[r²SCAN+rVV10] free-standing (112) slab of tetragonal (P42/nmc) HfO₂ with 8 cation layers, indexed on a 3.6 × 3.6 × 5.2 Å cell, with 1 × (O replaced by 2 F) on each face per 36 Å² cell (remark: not checked against measurements; it may have no barrier to the lower form; only metastable; the k-mesh can miss a band edge): E_vac − E_CBM(bulk) averaged over both faces = 3.95 eV
[r²SCAN+rVV10] a free-standing (010) film of 6 cation layers cut from monoclinic (P21/c) ZrO2, with 1 HF taken up on each face per 27 Å² cell (remark: not checked against measurements; sensitive to the arrangement of H; the k-mesh can miss a band edge): E_vac − E_CBM(bulk) averaged over both faces = 3.69 eV